trigonal ordered In0.25Ga0.75S (space group P3m1) was studied in HSE06@PBE, where its calculated Eg (direct) equals 2.021 eV.

Within DFT-PBEsol, monoclinic ordered Ta0.5Nb0.5Al3 (space group C2/m) (pressure: 2 GPa) is found to have an a-axis lattice constant of 9.302 angstrom, a cell length b of 3.808 angstrom, a c lattice constant of 7.617 angstrom, a D_calc of 5.879 g cm⁻³, a mean distance to the closest neighbouring atom of 2.691 angstrom and a minimum first-shell distance around Al of 2.689 angstrom.

Mg2Zn5O7 (space group R3m) (+1% biaxial strain in the (10-10) plane) was studied in MACE-MPA-0+D3(BJ) (machine-learned potential), where its total energy per atom referenced to zero strain equals 1.429 meV/atom and its average in-plane stress (σxx + σyy)/2 (tensile > 0) equals 1.890 GPa.

trigonal B3P2As (space group P3m1) was studied in PBE0@PBE, where its calculated Eg (direct) equals 4.164 eV.

Zn2HgSeTe2 (space group I-4m2) (on the lattice of Cd2HgSeTe2) was studied in DFT-PBEsol, where its Voigt–Reuss–Hill shear modulus equals 18.19 GPa, its polycrystalline Young's modulus (Hill) equals 43.65 GPa, its elastic stiffness coefficient c11 equals 50.37 GPa, its elastic stiffness coefficient c12 equals 7.04 GPa, its elastic stiffness coefficient c13 equals 15.54 GPa and its elastic stiffness coefficient c33 equals 41.10 GPa.

Within r2SCAN+D3(BJ)+SOC, trigonal In4TeSeS2 (space group P3m1) is found to have a hole effective mass mh* harmonically averaged over directions of 0.283 m_0.

Within HSE06@PBE, hexagonal InS (indium sulfide) (space group P63/mmc) is found to have a calculated band-gap energy of 1.52 eV. As measured, InS (β, orthorhombic, Pnnm) has a band gap of 2.07 eV (indirect).

cubic WS3 (tungsten sulfide) (space group Pm-3m) (-2.4% (111) biaxial strain) was studied in optB88-vdW (remark: doubtful), where its total energy per atom referenced to zero strain equals 10.55 meV/atom.

rhombohedral PbPtAs2 (lead platinum arsenide) (space group R3m) (pressure: 4 GPa) was studied in PET-OMat-S (machine-learned potential), where its V/N equals 25.7 Å³ per atom.

trigonal AlBNSb (space group P3m1) was studied in DFT (LDA), where its heat of formation equals -0.13 eV/atom.

orthorhombic WTiO4 (tungsten titanium oxide) (space group Cmmm) (-1.5% (001) biaxial strain) was studied in DFT-PBEsol, where its calculated band-gap energy equals 0.00 eV.

trigonal Pb3S2Se (space group P-3m1) was studied in revPBE, where its calculated band-gap energy equals 0.36 eV.

trigonal ordered Ge0.75Si0.25 (space group P3m1) (+4.5% [0001]/[11-20] shear strain) was studied in PET-OMat-S (machine-learned potential) (remark: without LO-TO splitting), where its ω_max(Γ) equals 382 1/cm.

monoclinic SnGeSi4N8 (space group Pm) was studied in SevenNet-l3i5+D3(BJ) (machine-learned potential) (remark: without LO-TO splitting), where its ω_max(Γ) equals 1020 1/cm.

TiSiO4 (space group P-6m2) was studied in DFT-r2SCAN, where its min. optical phonon freq. at Γ (imag. as negative) equals -37.90 1/cm.

orthorhombic MgGeO2 (space group Pmn21) was studied in DFT-PBEsol, where its calculated Eg (direct) equals 1.168 eV.